the iodine–barium neutral-atom pair in isolation (lowest electronic state found, classical scattering, repulsive part of the potential, Ba projectile on a stationary I target, lab-frame energy) was studied in scalar-relativistic r2SCAN (remark: not checked against measurements), where its nuclear stopping power per unit atomic number density at 208 eV equals 705 eV Å², its nuclear stopping power per unit atomic number density at 625 eV equals 1270 eV Å², its nuclear stopping power per unit atomic number density at 2082 eV equals 2280 eV Å² and its nuclear stopping power per unit atomic number density at 6246 eV equals 3590 eV Å².
Within r2SCAN on HSE06 geometries, the B–H complex (B_{Si}–H_{i}) in 4H-SiC (4H polytype, charge -1, spin 1/2, on the hexagonal site of Si, about C3v symmetry, nucleus: B with 3 C at 1.66 to 1.67 Å and 1 H at 1.71 Å, part of the defect and with the most spin) is found to have a ¹¹B quadrupolar coupling constant C_Q of 1.48 MHz and a N↑ − N↓ in the atom's Voronoi cell of 0.340 electrons.
The reaction O-H* + O-Hf(NMe2)3* → (O)2Hf(NMe2)2* + HNMe2 (later ligand exchange; following O-H* + Hf(NMe2)4 → O-Hf(NMe2)3* + HNMe2; the grafted Hf is bonded to two O of the surface) on hydroxylated ZrO2 (monoclinic) (-111), 4.5 bridging OH/nm^2 (1.33 nm² surface cell) was studied in RPBE//r2SCAN+rVV10 (remark: not checked against measurements), where its reaction energy to the separated products at the best site found equals -0.29 eV.
The etch step (*Si)3Si(CH3) + HF(g) + H2O(g) → (*Si)2SiF(CH3) + *SiH + H2O(g) (HF breaking the Si-Si back bond, with H2O as the proton's relay) on silicon (111) with a full monolayer of CH3, one on each top-layer atom (1.15 nm² surface cell) was studied in HSE06-D3(BJ)//r2SCAN+rVV10 (remark: its k-points omit Γ, so the gap may be too wide), where its theoretical thin-slab bandgap (before the etch step, surface states included) equals 1.81 eV, its energy of the highest occupied state of the initial slab, referenced to vacuum equals -4.38 eV, its energy of the lowest unoccupied state of the initial slab, referenced to vacuum equals -2.57 eV, its theoretical HOMO–LUMO gap of the thin slab at the transition state, including surface states equals 1.80 eV, its theoretical gap between the highest occupied and lowest unoccupied levels of the thin slab, surface states included, after the step and loss of any gaseous product equals 1.88 eV and its slab HOMO energy vs. vacuum after reaction, with any gas-phase product removed equals -4.51 eV.